Calculated properties

Formula	System	Theory	Remark	Result
a-InZnO (In:Zn = 1:1)	H atom (neighbours Zn at 1.72 Å (which has 4 O), Zn at 1.87 Å (4 O); nearest O at 2.23 and 2.31 Å) with the most spin in its sphere at interstitial H (charge 0; as H on metal; nearest metals Zn at 1.7 Å, Zn at 1.9 Å, Zn at 2.5 Å, Zn at 3.1 Å and Zn at 3.1 Å)	LAK on r²SCAN geometries	a learned potential made the glass; the structure isn't a minimum in HSE06; this form is never the stable one in HSE06	isotropic ¹H hyperfine coupling 795 MHz; principal ¹H hyperfine value (smallest in size) 794 MHz; principal ¹H hyperfine value (middle in size) 795 MHz; principal ¹H hyperfine value (largest in size) 797 MHz
non-crystalline In–Ga–Zn oxide with [In]:[Ga]:[Zn] = 1:1:2	H atom (neighbours Zn at 1.64 Å (which has 3 O), Zn at 1.84 Å (4 O); nearest O at 2.31 and 2.56 Å) at an O vacancy holding one H (charge 0; as H on metal; the missing O was bonded to 1 In, 1 Ga and 2 Zn; nearest metals In at 2.0 Å, In at 2.0 Å, Zn at 2.1 Å, Ga at 2.6 Å and Zn at 3.3 Å)	HSE06 on r²SCAN geometries	not checked against measurements; a learned potential made the glass; it may ionize in a larger cell; this form is never the stable one in HSE06	isotropic ¹H hyperfine coupling 9.7 MHz; principal ¹H hyperfine value (smallest in size) 8.7 MHz; principal ¹H hyperfine value (middle in size) 9.2 MHz; principal ¹H hyperfine value (largest in size) 11.1 MHz
a-InZnO (In:Zn = 1:3)	H atom (neighbours Zn at 1.85 Å (which has 4 O), Zn at 1.98 Å (4 O), In at 2.35 Å (5 O); nearest O at 2.22 and 2.36 Å) with the most spin in its sphere at interstitial H (charge 0; as H on metal; nearest metals Zn at 1.8 Å, Zn at 2.0 Å, In at 2.3 Å, In at 3.0 Å and Zn at 3.1 Å)	HSE06 on r²SCAN geometries	a learned potential made the glass; the structure isn't a minimum in HSE06; this form is never the stable one in HSE06	isotropic ¹H hyperfine coupling 945 MHz; principal ¹H hyperfine value (smallest in size) 941 MHz; principal ¹H hyperfine value (middle in size) 946 MHz; principal ¹H hyperfine value (largest in size) 950 MHz
non-crystalline In–Ga–Zn oxide with [In]:[Ga]:[Zn] = 2:1:2	H that isn't a hydroxyl's at an O vacancy holding one H (charge 0; with one electron trapped on metals)	r2SCAN	not checked against measurements; a learned potential made the glass; such forms are almost never the stable ones; most sites may ionize in a larger cell	isotropic ¹H hyperfine coupling (mean over 5 sites) 60 MHz; isotropic ¹H hyperfine coupling (lowest of 5 sites) -3 MHz; isotropic ¹H hyperfine coupling (highest of 5 sites) 114 MHz; scatter (1σ) of the isotropic ¹H hyperfine coupling (over 5 sites) 49 MHz
a-GaZnO (Ga:Zn = 2:1)	H atom (neighbours Zn at 1.79 Å (which has 4 O), Zn at 1.93 Å (4 O); nearest O at 2.31 and 2.39 Å) with the most spin in its sphere at interstitial H (charge 0; as H on metal; nearest metals Zn at 1.8 Å, Zn at 1.9 Å, Zn at 2.8 Å, Zn at 3.1 Å and Ga at 3.3 Å)	LAK on r²SCAN geometries	a learned potential made the glass; this form is never the stable one in HSE06	isotropic ¹H hyperfine coupling 938 MHz; principal ¹H hyperfine value (smallest in size) 935 MHz; principal ¹H hyperfine value (middle in size) 938 MHz; principal ¹H hyperfine value (largest in size) 940 MHz
amorphous In-Ga-Zn oxide (In:Ga:Zn = 1:3:6)	H atom (neighbours Zn at 1.70 Å (which has 4 O), Zn at 1.70 Å (4 O); nearest O at 2.38 and 2.62 Å) at interstitial H (charge 0; as H on metal; nearest metals Zn at 1.7 Å, Zn at 1.7 Å, Zn at 2.6 Å, Zn at 3.3 Å and Ga at 3.4 Å)	LAK on r²SCAN geometries	a learned potential made the glass; the structure isn't a minimum in HSE06; this form is never the stable one in HSE06	isotropic ¹H hyperfine coupling 293 MHz; principal ¹H hyperfine value (smallest in size) 291 MHz; principal ¹H hyperfine value (middle in size) 293 MHz; principal ¹H hyperfine value (largest in size) 295 MHz
non-crystalline In–Ga–Zn oxide with [In]:[Ga]:[Zn] = 3:1:1	H atom (neighbours Zn at 1.70 Å (which has 4 O), Zn at 2.04 Å (4 O); nearest O at 2.28 and 2.31 Å) with the most spin in its sphere at interstitial H (charge 0; as H on metal; nearest metals Zn at 1.7 Å, Zn at 2.0 Å, In at 2.9 Å, In at 3.0 Å and In at 3.2 Å)	LAK on r²SCAN geometries	a learned potential made the glass; the structure isn't a minimum in HSE06; this form is never the stable one in HSE06	isotropic ¹H hyperfine coupling 935 MHz; principal ¹H hyperfine value (smallest in size) 930 MHz; principal ¹H hyperfine value (middle in size) 936 MHz; principal ¹H hyperfine value (largest in size) 939 MHz
non-crystalline In–Ga–Zn oxide with [In]:[Ga]:[Zn] = 5:1:6	H atom (neighbours Zn at 1.71 Å (which has 3 O), Zn at 1.85 Å (3 O), Zn at 1.96 Å (4 O); nearest O at 2.57 and 2.59 Å; H at 1.96 Å) at an O vacancy holding two H (charge +1; as two H on metals; the missing O was bonded to 4 Zn; nearest metals Zn at 1.8 Å, Zn at 1.9 Å, Zn at 1.9 Å, Zn at 2.1 Å and Ga at 3.5 Å)	LAK on r²SCAN geometries	a learned potential made the glass; the structure isn't a minimum in HSE06; this form is never the stable one in HSE06	isotropic ¹H hyperfine coupling 393 MHz; principal ¹H hyperfine value (smallest in size) 392 MHz; principal ¹H hyperfine value (middle in size) 394 MHz; principal ¹H hyperfine value (largest in size) 395 MHz